C₂GaMn₄Zn(11-20) slab (P-6m2), 5.7 Å thick film
functional: DFT-r2SCAN
electronic DOS in a window of about ±0.2 eV centered on the Fermi energy: 0.478 states/eV per atom
DOS spin polarization near E_F: -8.92 %
largest single-site spin moment (m_max): 3.221 μ_B

Al₂AuSc₃(110) slab (P4/mmm), 9.6 Å thick film
functional: HLE17
electronic DOS in a window of about ±0.2 eV centered on the Fermi energy: 1.066 states/eV per atom

CoW(10-10) slab (P6₃/mmc), 12.4 Å thick film
functional: DFT-PBEsol
electronic DOS in a window of about ±0.2 eV centered on the Fermi energy: 0.990 states/eV per atom

Au2Cu3Al2, (001) film, about 13 Å thick (on the ordered crystal's own axes), with In for the outermost Al
functional: HISS
electronic DOS in a window of about ±0.2 eV centered on the Fermi energy: 0.239 states/eV per atom

Rh (elemental rhodium) (R-3m)
functional: rVV10
electronic DOS in a window of about ±0.2 eV centered on the Fermi energy: 1.551 states/eV per atom
mean Fermi speed: 3.949 10⁵ m/s

Ti2AgCu3 (P3m1), (11-20) surface, 4.0 Å film
functional: vdW-DF2
electronic DOS in a window of about ±0.2 eV centered on the Fermi energy: 0.972 states/eV per atom

AgPdSc₂(110) slab (P4/mmm), 14.1 Å thick film
functional: DFT-HSE06
remark: doubtful: the k-mesh, or the interpolation on it, may be too coarse
electronic DOS in a window of about ±0.2 eV centered on the Fermi energy: 0.594 states/eV per atom

GaInZn(001) slab (C2/m), 6.0 Å thick film
functional: DFT-HSE06
remark: doubtful
electronic DOS in a window of about ±0.2 eV centered on the Fermi energy: 0.332 states/eV per atom

Mn₇Zr₆(10-11) slab (R-3m), 8.4 Å thick film
functional: HISS
remark: doubtful: the cells may be in different spin or electronic states, so their differences needn't come from the stated change
electronic DOS in a window of about ±0.2 eV centered on the Fermi energy: 0.629 states/eV per atom

RuNi3Cu2 (P3m1), (11-20) surface, 6.3 Å film
functional: DFT-r2SCAN
electronic DOS in a window of about ±0.2 eV centered on the Fermi energy: 0.894 states/eV per atom
DOS spin polarization near E_F: -45.24 %
largest single-site spin moment (m_max): 0.984 μ_B

Ca₂Cu₉Sc(100) slab (C2/m), 12.2 Å thick film
functional: r2SCAN+D3(BJ)-ATM
electronic DOS in a window of about ±0.2 eV centered on the Fermi energy: 0.463 states/eV per atom

BaMgAuZn (R3m), (11-20) surface, 4.7 Å film
functional: DFT-HSE06
electronic DOS in a window of about ±0.2 eV centered on the Fermi energy: 0.525 states/eV per atom

AgCa₃Mg₂ (P4/mmm)
functional: DFT (LDA)
electronic DOS in a window of about ±0.2 eV centered on the Fermi energy: 0.805 states/eV per atom

Al₃CoNiRh(11-20) slab (P3m1), 6.1 Å thick film
functional: DFT-HSE06
electronic DOS in a window of about ±0.2 eV centered on the Fermi energy: 0.323 states/eV per atom
DOS spin polarization near E_F: 5.58 %
largest single-site spin moment (m_max): 1.677 μ_B

CrV₃ (P4/mmm)
functional: DFT-HSE06
electronic DOS in a window of about ±0.2 eV centered on the Fermi energy: 1.102 states/eV per atom
mean Fermi speed: 4.598 10⁵ m/s

Cu₂LaZn₄ (I4/mmm)
functional: DFT-r2SCAN
electronic DOS in a window of about ±0.2 eV centered on the Fermi energy: 0.279 states/eV per atom

GaSr₃Zn₃(010) slab (P-1), 11.1 Å thick film
functional: DFT-PBEsol
electronic DOS in a window of about ±0.2 eV centered on the Fermi energy: 0.715 states/eV per atom

Au₃Pt (Pmmm)
functional: DFT-r2SCAN
electronic DOS in a window of about ±0.2 eV centered on the Fermi energy: 0.354 states/eV per atom
mean Fermi speed: 8.213 10⁵ m/s

Cu₄Ge₂Mn₃(10-10) slab (P-62m), 12.0 Å thick film
functional: DFT-PBEsol
electronic DOS in a window of about ±0.2 eV centered on the Fermi energy: 0.492 states/eV per atom
DOS spin polarization near E_F: -7.73 %
largest single-site spin moment (m_max): 3.479 μ_B

Co₅Cr(010) slab (Cm), 7.4 Å thick film
functional: DFT-r2SCAN
remark: doubtful
electronic DOS in a window of about ±0.2 eV centered on the Fermi energy: 0.825 states/eV per atom

CoRhTi₄(110) slab (P4/mmm), 8.5 Å thick film
functional: DFT (LDA)
electronic DOS in a window of about ±0.2 eV centered on the Fermi energy: 1.270 states/eV per atom
largest single-site spin moment (m_max): 0.002 μ_B

Au4Al3 (I4/mmm), (110) surface, 9.8 Å film
functional: SCAN+rVV10
electronic DOS in a window of about ±0.2 eV centered on the Fermi energy: 0.299 states/eV per atom

Hf₄Se, (100)-cut slab, thickness ≈ 8 Å
functional: DFT (LDA)
electronic DOS in a window of about ±0.2 eV centered on the Fermi energy: 1.204 states/eV per atom

Al₂OY₄, (100)-cut slab, around 11 Å in thickness, indices relative to the ordered structure's axes, outermost Y exchanged for In
functional: DFT-PBEsol
electronic DOS in a window of about ±0.2 eV centered on the Fermi energy: 0.724 states/eV per atom

SSe₃SnV (Pm), isolated sheet, 2 monolayers
functional: BEEF-vdW
electronic DOS in a window of about ±0.2 eV centered on the Fermi energy: 0.534 states/eV per atom
largest single-site spin moment (m_max): 1.069 μ_B

AuBaPd₂(11-20) slab (R-3m), 11.6 Å thick film
functional: r2SCAN+SOC
electronic DOS in a window of about ±0.2 eV centered on the Fermi energy: 0.348 states/eV per atom

Ti5Ru4Rh (P4/mmm)
functional: DFT-HSE06
electronic DOS in a window of about ±0.2 eV centered on the Fermi energy: 0.295 states/eV per atom

MgRhSb(110) slab (F-43m), 10.9 Å thick film
functional: DFT-r2SCAN
electronic DOS in a window of about ±0.2 eV centered on the Fermi energy: 0.662 states/eV per atom

Al₃MnSi₂Y₃(10-10) slab (P-62m), 17.7 Å thick film
functional: DFT-HSE06
remark: not the ground state
electronic DOS in a window of about ±0.2 eV centered on the Fermi energy: 0.344 states/eV per atom
DOS spin polarization near E_F: -7.62 %
largest single-site spin moment (m_max): 3.654 μ_B

In₂PdZr(110) slab (P4/mmm), 4.5 Å thick film
functional: DFT-r2SCAN
electronic DOS in a window of about ±0.2 eV centered on the Fermi energy: 0.963 states/eV per atom

La₃STe₂(10-10) slab (P-3m1), 11.2 Å thick film
functional: TASK
electronic DOS in a window of about ±0.2 eV centered on the Fermi energy: 0.566 states/eV per atom

Ge₂NiTi (P4/nmm)
functional: DFT-HSE06
electronic DOS in a window of about ±0.2 eV centered on the Fermi energy: 0.512 states/eV per atom